First-principles data

| Compound | Space group | System | Theory | Remark | Result |
|---|---|---|---|---|---|
| ordered Ga<sub>0.75</sub>Al<sub>0.25</sub>N | #8 | Mg<sub>Al</sub> | r²SCAN with HSE06 band edges | further charges may be stable | (0/-) defect level above the top of the valence band 0.52 eV; (0/-) defect level below the bottom of the conduction band 3.21 eV |
| Ga1 In1 O4 Zn1 | #10 | V<sub>O</sub>-V<sub>O</sub> pair, ordered mixed crystal | PBE0 | - | (2+/0) defect level above the top of the valence band 3.28 eV |
| 4H-ZnS | - | V<sub>S</sub>, Wyckoff site 2b, x = 1/3, y = 2/3, z = 0.44 | DD-RSH-CAM | - | (2+/0) defect level above the top of the valence band 1.94 eV; (2+/0) defect level below the bottom of the conduction band 2.18 eV; (0/-) defect level above the top of the valence band 3.69 eV; (0/-) defect level below the bottom of the conduction band 0.43 eV; (-/2-) defect level above the top of the valence band 3.88 eV; (-/2-) defect level below the bottom of the conduction band 0.25 eV |
| Ba1 Ca1 Mg1 P1 Sb1 | #36 | C<sub>Sb</sub> | DFT-HSE06 | - | (2+/+) defect level above the top of the valence band 0.18 eV; (2+/+) defect level below the bottom of the conduction band 1.12 eV; (+/0) defect level above the top of the valence band 0.19 eV; (+/0) defect level below the bottom of the conduction band 1.11 eV; (0/-) defect level above the top of the valence band 0.80 eV; (0/-) defect level below the bottom of the conduction band 0.49 eV |